At the r2SCAN+rVV10 level, H2 adsorbed on a full inhibitor layer of butyl(dimethylamino)dimethylsilane (bound by SiMe2(nBu)(NMe2) → SiC8H20N* + ½ H2; 2.0 per nm²) on clean (110) surface of tungsten (A = 1.48 nm² per cell) shows a shortest distance from the molecule's H to the surface's H of 2.68 Å and a net Bader charge of the adsorbed molecule of 0.00 e. According to transition-state theory on optB88-vdW//r2SCAN+rVV10, HfCl4 adsorbed on a full inhibitor layer of butyl(dimethylamino)dimethylsilane (bound by SiMe2(nBu)(NMe2) + H* → SiC6H15* + C2H7N; 2.5 per nm²) on a-HfO2 slab with 6.7 surface OH per nm² (A = 1.19 nm² per cell) (remark: not checked against measurements; one patch of a glass that a learned potential made; with estimated vibrations) has a Arrhenius activation energy of molecular desorption (250 °C) of 0.58 eV, a log10 of the rate constant of molecular desorption in s⁻¹ (150 °C) of 9.5, a log10 of the rate constant of molecular desorption in s⁻¹ (250 °C) of 10.9 and a log10 of the rate constant of molecular desorption in s⁻¹ (350 °C) of 11.7. At the transition-state theory on optB88-vdW//r2SCAN+rVV10 level, the reaction [C4H10O3Si]H* + HfCp(NMe2)3 → [C4H10O3Si]Hf(C5H5)(NMe2)2* + HNMe2 (HfCp(NMe2)3 = (cyclopentadienyl)tris(dimethylamido)hafnium) at a full inhibitor layer of butyltrihydroxysilane (bound by Si(nBu)(OH)3 → SiC4H11O3* + ½ H2; 5.1 per nm²), less one molecule per cell, on bare Ru(0001) (1.57 nm² cell, gas at 10 Pa) (remark: not checked against measurements; a product has no bond to the surface, and might desorb; an unconfirmed saddle; the reference layer relaxed to a lower form; the separated products may be too high; with estimated vibrations) shows a log10 of the net rate per site in s⁻¹, ignoring competing reactions (150 °C) of -10.3, a log10 of the net rate per site in s⁻¹, ignoring competing reactions (250 °C) of -9.7 and a log10 of the net rate per site in s⁻¹, ignoring competing reactions (350 °C) of -9.2. According to r2SCAN+rVV10, the reaction Si-H* + RuCp2 → Si-Ru(C5H5)* + CpH (with further changes of bonds; RuCp2 = bis(cyclopentadienyl)ruthenium) on hydrogen-passivated Si0.5Ge0.5(100)-(2×1) surface with a single H on every dimer atom (A = 1.22 nm² per cell) (remark: this method missed its lab check on barriers; one random arrangement of the alloy) has an activation barrier (from the adsorbed state) of 1.75 eV and a transition-state energy (relative to the separated reactants) of 1.17 eV. According to transition-state theory on rev-vdW-DF2//r2SCAN+rVV10, the reaction AlHMe2 → C2H6Al* + H* (by C-H scission, on the surface's metal atoms; AlHMe2 = hydridodimethylaluminium) at a full inhibitor layer of butanethiol (bound by BuSH → C4H9S* + ½ H2; 5.6 per nm²), less one molecule per cell, on bare TiN(100) (1.78 nm² cell, gas at 10 Pa) (remark: not checked against measurements; assumes that the H is carried off; from a constrained structure, not a true saddle; other bonds change too; the inhibitors move aside, over an unknown barrier; the reference layer relaxed to a lower form; with estimated vibrations) has a log10 of the net rate per site in s⁻¹, ignoring competing reactions (150 °C) of -5.9, a log10 of the net rate per site in s⁻¹, ignoring competing reactions (250 °C) of -5.3 and a log10 of the net rate per site in s⁻¹, ignoring competing reactions (350 °C) of -4.8. According to transition-state theory on ωB97M-V//r2SCAN+rVV10, the reaction O-H* + Ru(acac)2(CO)2 → O-Ru(acac)(CO)2* + Hacac (Ru(acac)2(CO)2 = bis(acetylacetonato)dicarbonylruthenium) at a full inhibitor layer of acetic acid (bound by AcOH + OH* → C2H3O2* + H2O; 0.7 per nm²) on SiOCH model surface of methylated a-SiO2 (2.8 Si-CH3/nm², 1.4 OH/nm²) (1.45 nm² supercell, gas pressure 10 Pa) (remark: not checked against measurements; one patch of a glass that a learned potential made; the slab may have a lower form; with estimated vibrations) has a Arrhenius activation energy of desorption of the gaseous product (250 °C) of 0.94 eV and a log10 of the rate constant of desorption of the gaseous product in s⁻¹ (250 °C) of 9.8. According to transition-state theory on HSE06-D3(BJ)//r2SCAN+rVV10, the reaction Zr(NMe2)4 → Zr(NMe2)3* + NMe2* (Zr(NMe2)4 = tetrakis(dimethylamido)zirconium) at a full inhibitor layer of aniline (bound by aniline + OH* → C6H6N* + H2O; 2.3 per nm²), less one molecule per cell, on hydroxylated m-ZrO2(-111) with 4.5 bridging OH/nm² (1.33 nm² supercell, gas pressure 10 Pa) (remark: not checked against measurements; with estimated vibrations) has a log10 of the rate constant of the reaction from the adsorbed state in s⁻¹ (250 °C) of 7.7. According to transition-state theory on optB88-vdW//r2SCAN+rVV10, the reaction [C6H5S]* + Ru(tmm)(CO)3 → [C6H5S]Ru(tmm)(CO)2* + CO (Ru(tmm)(CO)3 = tricarbonyl(trimethylenemethane)ruthenium) at a full inhibitor layer of benzenethiol (bound by PhSH → C6H5S* + ½ H2; 5.4 per nm²) on clean (111) surface of copper (1.48 nm² supercell, gas pressure 10 Pa) (remark: not checked against measurements; from a constrained structure, not a true saddle; the final products' energy is unknown; with estimated vibrations) has a log10 of the net rate per site in s⁻¹, ignoring competing reactions (150 °C) of -111.2, a log10 of the net rate per site in s⁻¹, ignoring competing reactions (250 °C) of -90.2 and a log10 of the net rate per site in s⁻¹, ignoring competing reactions (350 °C) of -75.8. According to transition-state theory on r2SCAN+rVV10, the reaction AlCl3 → AlCl* + Cl* + Cl* at a full inhibitor layer of (dimethylamino)trimethylsilane (bound by SiMe3(NMe2) → SiC5H14N* + ½ H2; 2.0 per nm²) on clean (110) surface of molybdenum (1.54 nm² supercell, gas pressure 10 Pa) (remark: not checked against measurements; a higher saddle may lie on the way; the inhibitors move aside, over an unknown barrier; with estimated vibrations) has a log10 of the net rate per site in s⁻¹, ignoring competing reactions (150 °C) of 4.3, a log10 of the net rate per site in s⁻¹, ignoring competing reactions (250 °C) of 4.3 and a log10 of the net rate per site in s⁻¹, ignoring competing reactions (350 °C) of 4.1.